Computed values

Fe3AlSi2 (space group P4/mmm), (110) surface, 3.9 Å film by DFT-HSE06 → magnetic moment 1.30 μ_B/atom